Calculated properties

SOGGA11-X gives Ca4Cu3AgTe4F4 (I-42m) (remark: doubtful: it includes the strain energy of another functional's geometry) a mixing energy relative to CaCuTeF and CaAgTeF in the P4/nmm structure of 10.15 meV per atom. DFT (r2SCAN) gives the (1 0 0) surface of ZrWSi (Pnma) (thickness t = 10.4 Å) a DOS near EF (about ±0.2 eV) of 0.610 states/eV per atom. DFT (r2SCAN) predicts that neutral antisite Sn on the In sublattice (Sn_{In}) (site 5 of 5) in In12GaSn3 (P4/mmm) (32 atoms/cell) (remark: doubtful) has a DOS near EF (about ±0.4 eV) of 0.486 states/eV per atom. hybrid DFT (HSE06) gives the (11-20) surface of Al4P3As (P3m1) (thickness t = 3.9 Å) a γ_surf of 0.7 J m⁻². DFT (LDA) gives Li replacing Pt (Li_{Pt}) in L12 Pt3Ag (dopant: Li, 16.7%) a DOS near EF (about ±0.4 eV) of 0.700 states/eV per atom. DFT (r2SCAN) predicts that a film, in (100) orientation, of Y8Ag2Ga (thickness ≈ 8 Å, indices referred to the ordered cell) has a vacuum work function of 3.2 eV. HSE12 predicts that the (11-20) surface of Sc4Zn3Al (R-3m) (thickness t = 11.7 Å) has a vacuum work function of 4.0 eV. DFT-PBEsol gives the (0 1 0) surface of ScZr2Au6 (C2/m) (thickness t = 15.3 Å) a γ_surf of 1.1 J m⁻². DFT (r2SCAN) gives a neutral vacant O site (Va_{O}) in BaCdOPo (P63mc) (32-site supercell, all Δμ = 0 relative to the elemental phases) a formation enthalpy of 3.6 eV. DFT-PBEsol gives the (1 0 0) surface of In2AlAs3 (C2) (thickness t = 6.3 Å) an ionization potential (IP) of 5.1 eV. r²SCAN0 gives Cl replacing O (Cl_{O}) (site 2 of 3) in K6Fe2O5 (Cm) (on 1 of 10 sublattice sites) a calculated max. energy gap near EF of 2.918 eV, a calculated energy separation between the highest filled and lowest empty states of 2.918 eV, a net μ_spin per cell of 1 μ_B and a maximum atom-resolved spin moment of 3.499 μ_B. hybrid DFT (HSE06) gives a nanosheet of CaSn2Br6 (C2/m) (3 ML) an EA of 3.8 eV.